DFT results

| compound | symmetry | case | functional | remark | result |
|---|---|---|---|---|---|
| cubic Nb3Au | Pm-3n, No. 223 | lanthanum atom occupying a niobium lattice site, dopant: La, 4.17% | r2SCAN | - | N(E) within ~0.4 eV of EF 1.026 states/eV per atom |
| tetragonal Ca2Ru3CoGe4 | P-4m2, No. 115 | neutral germanium vacancy (next to 1 Ge and 4 Ru), 30 atoms per supercell | PBEsol | doubtful: the average over energy may be far from the value at the Fermi level itself, and can even change the other way | N(E) within ~0.4 eV of EF 0.605 states/eV per atom |
| hexagonal Zr6MnSi2 | P-62m, No. 189 | bismuth atom occupying a silicon lattice site, dopant: Bi, 16.7% | HSE06 | doubtful: the cells may differ in a second way, such as a distortion that only some of them made, so their differences needn't come from the stated change | N(E) within ~0.4 eV of EF 0.597 states/eV per atom |
| tetragonal TaMoN | P4/nmm, No. 129 | arsenic atom occupying a nitrogen lattice site, dopant: As, 12.5% | rev-vdW-DF2 | - | N(E) within ~0.4 eV of EF 0.270 states/eV per atom |
| L12 MnPt3 | Pm-3m, No. 221 | zinc atom occupying a platinum lattice site, 1 in every 24 substituted | HISS | - | N(E) within ~0.4 eV of EF 0.390 states/eV per atom; spin polarisation in the vicinity of the Fermi level 4.72 %; largest single-site spin moment (m_max) 4.414 Bohr magnetons |
| tetragonal MnFeSi2 | P4/mmm, No. 123 | ruthenium atom occupying an iron lattice site, 1 in every 8 substituted | HSE12s | - | N(E) within ~0.4 eV of EF 0.389 states/eV per atom |
| tetragonal SrRhPF | P4/nmm, No. 129 | indium atom occupying a rhodium lattice site, 1 in every 8 substituted | vdW-DF3-opt1 | - | N(E) within ~0.4 eV of EF 0.376 states/eV per atom |
| orthorhombic Y2Ir4RhB4 | Fmmm, No. 69 | - | r2SCAN-L | doubtful: the average over energy may be far from the value at the Fermi level itself, and can even change the other way | N(E) within ~0.4 eV of EF 0.271 states/eV per atom |
| CeIrIn5 | P4/mmm | - | HISS | - | N(E) within ~0.4 eV of EF 0.279 states/eV per atom; spin polarisation in the vicinity of the Fermi level -3.59 %; largest single-site spin moment (m_max) 0.994 Bohr magnetons |
| cubic Mn4N | Pm-3m, No. 221 | bismuth atom occupying a manganese lattice site (12-fold site), dopant: Bi, 12.5% | PBEsol+SOC | doubtful | N(E) within ~0.4 eV of EF 0.861 states/eV per atom; total spin moment ms of the cell 0.095 Bohr magnetons; largest single-site spin moment (m_max) 3.329 Bohr magnetons; maximum magnitude of the site-projected orbital moment 0.029 Bohr magnetons |
| trigonal Ru5Ir3AgCu | P3m1, No. 156 | - | PBEsol | - | N(E) within ~0.4 eV of EF 1.013 states/eV per atom; spin polarisation in the vicinity of the Fermi level 0.29 %; largest single-site spin moment (m_max) 0.427 Bohr magnetons |
| tetragonal Ti2Pt9Pd | P4/mmm, No. 123 | copper atom occupying a platinum lattice site (site 3 of 4), 1 in every 18 substituted | LDA | - | N(E) within ~0.4 eV of EF 0.721 states/eV per atom |
| tetragonal YB4 | P4/mbm, No. 127 | tantalum atom occupying an yttrium lattice site, 1 in every 8 substituted | rev-vdW-DF2 | - | N(E) within ~0.4 eV of EF 0.133 states/eV per atom |
| SnSi3 | P3m1 | neutral Si vacancy (site 5 of 9), 48-atom cell | BEEF-vdW | - | N(E) within ~0.4 eV of EF 0.131 states/eV per atom |
| cubic Sr2TiCrO6 | Fm-3m, No. 225 | chlorine atom occupying an oxygen lattice site, 1 in every 24 substituted | r2SCAN | - | N(E) within ~0.4 eV of EF 0.133 states/eV per atom; spin polarisation in the vicinity of the Fermi level 99.92 %; total spin moment ms of the cell 9 Bohr magnetons; largest single-site spin moment (m_max) 2.179 Bohr magnetons |
| tetragonal ZrTiSi2Te2 | P4mm, No. 99 | - | LDA | - | N(E) within ~0.4 eV of EF 0.284 states/eV per atom |